Computed values

Calculations on the recoil ejection of Si(OH) from the surface of Si$_{0.5}$Ge$_{0.5}$(100) surface whose Si–Ge dimers bear OH at Si and H at Ge, zigzagging across the row (kick along the outward normal to the group Si(OH) as a whole, which has 2 Si-Ge and 1 Si-Si bonds to the surface and whose Si lies 2.13 Å below the highest atom, 1.22 nm² cell at 0 K, one trajectory after a recoil of 8.098 eV) with r2SCAN molecular dynamics yield an instantaneous restoring force experienced by the Si(OH) moiety at time 8.8 fs of 3.38 eV/Å, an instantaneous restoring force experienced by the Si(OH) moiety at time 19.3 fs of 4.35 eV/Å, an instantaneous restoring force experienced by the Si(OH) moiety at time 31.3 fs of 2.30 eV/Å, an instantaneous restoring force experienced by the Si(OH) moiety at time 46.3 fs of 1.05 eV/Å, an instantaneous restoring force experienced by the Si(OH) moiety at time 62.8 fs of 1.08 eV/Å and an instantaneous restoring force experienced by the Si(OH) moiety at time 80.8 fs of 0.83 eV/Å.